## ordered In0.2Ga0.4Al0.4As in R3m, no. 160
GGA-PBEsol results
remark: doubtful: the gap is so narrow that the bands may be inverted
conduction-band effective mass: 0.03 mₑ

## CsRb3PbCl6 in R-3c
GGA-PBE results
mixing energy relative to Cs4PbCl6 and Rb4PbCl6 in the R-3c structure: 10.08 meV/atom

## (110)-oriented NbNO surface in I4_1md, no. 109, 5.6 Å film
MACE-MPA-0 (machine-learned potential) results
γ_surf: 1.09 J/m²

## (010)-oriented Pd3P surface in Pnma, no. 62, 7.4 Å film
GGA-PBEsol results
density of electronic states g(E) within roughly 0.2 eV on either side of the Fermi level: 0.398 states/eV per atom

## (11-20)-oriented ordered InP0.5Sb0.5 surface in P3m1, no. 156, 8.7 Å film
PET-MAD-S 1.6 (machine-learned potential) results
γ_surf: 0.40 J/m²

## PbSiGe2 in Pmn21, (100) surface, 10.5 Å film
GGA-PBE results
γ_surf: 0.65 J/m²

## (11-20)-oriented ordered Ga0.25Al0.75Sb surface in R3m, no. 160, 6.5 Å film
BLYP+D3 results
E_vac − E_VBM: 4.38 eV

## ordered Na0.5Li0.5TaO3 in R3, no. 146
GGA-PBE results
heat of formation: -2.73 eV/atom

## TiGa3O6 in R3, no. 146
GGA-PBE results
maximum atom-resolved spin moment: 0.695 μB

## Ti2Zn3Rh3 in Fmmm
GGA-PBE results
remark: doubtful: it includes the strain energy of another functional's geometry
mixing energy relative to TiRh3 and TiZn3 in the Pm-3m structure: -104.0 meV/atom

## IrCo3Ni2 in P-3m1, no. 164
PET-OMat-S (machine-learned potential) results
remark: without LO-TO splitting
highest phonon wavenumber at q = 0 (without LO–TO splitting): 262 cm^-1

## (010)-oriented TiNbO4 surface in Cmmm, no. 65, 3.4 Å film
SevenNet-0 (machine-learned potential) results
γ_surf: 0.87 J/m²

## (110)-oriented B2 NiAl surface, 6.1 Å film
GGA-PBE results
density of electronic states g(E) within roughly 0.2 eV on either side of the Fermi level: 0.557 states/eV per atom

## Nb2AlC MAX phase, Si replacing Al, 1 in 8
GGA-PBEsol results
substitutional energy: -0.10 eV

## HfSSe in P3m1, no. 156, free-standing 2D crystal, 2 layers
PET-OMat-S+D3(BJ) (machine-learned potential) results
cleavage energy E_cl: 0.43 J/m²

## (110)-oriented α-Ge surface, 10.1 Å film, hydrogen-capped
RPBE results
E_vac − E_VBM: 4.40 eV

## (001)-oriented MnSe surface in Fm-3m, no. 225, 10.2 Å film
DFT-LDA results
density of electronic states g(E) within roughly 0.2 eV on either side of the Fermi level: 0.833 states/eV per atom
spin polarisation of the electronic states near the Fermi level: -33.42 %
maximum atom-resolved spin moment: 3.693 μB

## (110)-oriented zinc-blende Si0.5Ge0.5 surface in F-43m, no. 216, 11.9 Å film, hydrogen-capped
GGA-PBE results
surface energy γ relative to the bulk crystal and gas-phase H2: 0.222 J/m²

## (110)-oriented antifluorite Li2S surface in Fm-3m, no. 225, 8.1 Å film
WC results
calculated minimum direct band gap: 3.682 eV

## (010)-oriented InAlO3 surface in Cc, no. 9, 12.3 Å film
PBEsol+D3(BJ) results
remark: doubtful: it includes the strain energy of another functional's geometry
γ_surf: 1.46 J/m²

## (110)-oriented B3 AlSb surface, 4.4 Å film
optB86b-vdW results
E_vac − E_VBM: 5.25 eV
experimental value: ionisation energy 5.22 eV (single crystal, (110) face, 2e+17 carriers per cm³, 300 K, p-type, photoemission threshold)

## TiNbRu2 in P4/mmm, no. 123
PET-OMat-S (machine-learned potential) results
atomic volume: 15.3 Å³/atom

## AlB2-type MgB2, Al replacing B, 1 in 16
SevenNet-l3i5 (machine-learned potential) results
substitutional energy: 2.07 eV

## HfNbTi2O8 in P1, neutral Ti vacancy (site 2 of 2), 36-atom cell
GGA-PBEsol results
mean outward relaxation of the nearest neighbours around the defect: 0.183 Å
maximum displacement of a host atom from its unrelaxed position: 0.298 Å